an O vacancy holding one H in amorphous InGaZnO4 of low density (4.75 g/cm³), mean over 3 sites with 1 In + 1 Ga + 1 Zn around the site by hybrid DFT (HSE06) (remark: a learned potential made the glass; not checked against measurements) -> reaction energy per H of filling the vacancy from H2 gas (negative if favourable) (charge 0 when empty and +1 when filled, Fermi level at the conduction band minimum) 0.22 eV, reaction energy per H of filling the vacancy from H2 gas (negative if favourable) (charge +2 when empty and +1 when filled, Fermi level at the conduction band minimum) -0.99 eV
O vacancy occupied by a single H atom in amorphous Ga-Sn-Zn-O (Ga:Sn:Zn = 1:2:4), site-averaged by DD-PBE0 (remark: a learned potential made the glass; not checked against measurements) -> reaction energy per H of filling the vacancy from H2 gas (negative if favourable) (charge 0 when empty and +1 when filled, Fermi level at the conduction band minimum) -0.12 eV, reaction energy per H of filling the vacancy from H2 gas (negative if favourable) (charge +2 when empty and +1 when filled, Fermi level at the conduction band minimum) -1.32 eV